crystal & symmetry & system & method & remark & result \\
\hline
bare NiAl(110) & - & ordered monolayer of the alcohol C8H18O (R-OH → RO* + ½ H2, R = octyl) & rev-vdW-DF2 & this kind of calculation missed its lab check & preferred areal density based on per-molecule energy (3.46 versus 4.33) 4.33 molecules/nm² \\
tetragonal strontium titanate & I4/mcm & point defect Al$_{\mathrm{Ti}}$, overall spin moment 1 μB when the defect charge is 0, 0 μB when it is -1 & HISS + one-dimensional multiphonon theory with HSE06 coupling & one charge is never the lowest (negative U); depends on the cell's size; may include a distortion of the host itself; from an extrapolated curve; other routes probably dominate; such values missed their lab check badly, and real capture can be far faster & σ$_{p}$ (direct multiphonon, 300 K, q = -1) 6.3e-15 cm² \\
ordered In$_{0.25}$Al$_{0.75}$P & P-43m & point defect Be$_{\mathrm{Al}}$, chemically ordered alloy, elemental reservoirs (Δμ$_{i}$ = 0 for all species) & rev-vdW-DF2 with HSE06 band edges & not checked against measurements & formation energy for E$_{F}$ in the middle of the band gap 0.87 eV; defect charge state q (E$_{F}$ at midgap) -1 e \\
scandium monosilicide & Cmcm & v$_{\mathrm{Sc}}$-O$_{\mathrm{i}}$, in a hole beside the vacant site & LAK + defect scattering theory & not checked against measurements; another form may be the real one & orientationally averaged specific residual resistivity (dilute limit) 64.9 μΩ cm per at.% \\
(101)-oriented alpha-cristobalite SiO$_{2}$ with a silanol number of 4.9 OH/nm2 (all single silanols) & - & reaction O-H* + SiMe(OMe)3 + H2O → O-SiMe(OMe)2* + MeOH + H2O (first ligand exchange), 1.63 nm² supercell & r²SCAN+rVV10 & - & vacuum-aligned highest occupied eigenvalue of the initial slab -8.31 eV; slab ε$_{LUMO}$ referenced to the vacuum level (before reaction) -1.60 eV; change in outward dipole moment per cell from the initial surface to the transition state 0.30 e Å \\
amorphous indium zinc oxide with an atomic In:Zn ratio of 2:1 & - & O atom (bonded to 4 In; 3.99 Å from the defect) at interstitial H (charge -1; as H on metal; nearest metals In at 1.8 Å, In at 1.9 Å, Zn at 2.6 Å, In at 3.2 Å and Zn at 3.5 Å) & LAK on r²SCAN geometries & such values missed their lab check; a learned potential made the glass; usually not the lowest form at this charge & electric quadrupole coupling constant C_Q of the O-17 nucleus -1.26 MHz \\
a free-standing (111) film of 10 cation layers cut from polar orthorhombic (Pca21) Hf0.5Zr0.5O2 & - & polar axis c, Hf and Zr in alternate planes, with 4 H2O taken up on each face and 1 × (H⁺ taken off on the positive face and H⁺ added on the negative face) per 45 Å² cell & r²SCAN+rVV10 & not checked against measurements & mean distance from OH to its 2 neighboring cations at the surface with positive polarization charge 2.25 Å; average Bader charge of OH coordinated to 2 cations on the positively polarized surface -0.70 e; mean distance from OH to its 3 neighboring cations at the surface with positive polarization charge 2.29 Å; average Bader charge of OH coordinated to 3 cations on the positively polarized surface -0.69 e; avg. H$_{2}$O–cation bond length (H$_{2}$O bound to 1 cation, positive polar face) 2.38 Å; average Bader charge q$_{B}$ of H$_{2}$O attached to 1 cation on the positively polarised face 0.00 e \\
amorphous In-Ga-Zn oxide (In:Ga:Zn = 1:3:6) & - & O atom (bonded to 1 In, 1 Ga and 1 Zn; 3.88 Å from the defect) at interstitial H (charge +1; as a hydroxyl; nearest metals Zn at 2.5 Å, Ga at 2.7 Å, In at 2.8 Å, Zn at 3.0 Å and Zn at 3.1 Å) & LAK on r²SCAN geometries & such values missed their lab check; a learned potential made the glass & electric quadrupole coupling constant C_Q of the O-17 nucleus 5.06 MHz \\
Ru interstitial in a-Ge$_{2}$As$_{3}$Se$_{5}$ & - & cell average, taking the minimum-energy configuration from each cell & r2SCAN meta-GGA & not checked against measurements; a learned potential made the glass; the guest binds to a flaw of the glass in some cells; inside a band & trap level E$_{t}$ − E$_{v}$ (2+/+) -0.11 eV \\
elementary step H$_{2}$O* → OH* + H* on O-covered Rh(211) with 7.5 preadsorbed O atoms per nm² & - & surface cell area 1.07 nm² & rev-vdW-DF2 & not checked against measurements & reaction energy at infinite separation of the adsorbed species 0.15 eV \\
unpassivated Ta(110) surface & - & reaction Cl* + SiMe3* → SiMe3Cl (ligand's removal by a reducing agent's fragment; following SiMe3Cl → SiMe3* + Cl*; the grafted Si is bonded to three Ta of the surface), 1.23 nm² surface cell & r²SCAN+rVV10 & - & Bader partial charge of the reacting silicon atom at the transition state 2.65 e; Bader partial charge of the reacting chlorine atom at the transition state -0.83 e \\
gaseous V(NH2)4 & - & name: tetraamidovanadium & binary-encounter-Bethe (BEB) theory on Hartree-Fock orbitals with an ωB97M-V threshold & not checked against measurements; its ionization threshold is unsure & total electron-impact ionization cross section at 8 eV 0.0103 Å²; total electron-impact ionization cross section at 10 eV 0.106 Å²; total electron-impact ionization cross section at 12 eV 0.746 Å²; total electron-impact ionization cross section at 15 eV 2.10 Å² \\